Simulation summary

## gallium hafnium nitride (GaHf<sub>6</sub>N<sub>3</sub>) (P2<sub>1</sub>/m), (10-1) surface plane
LDA results
surface energy: 2.14 J/m2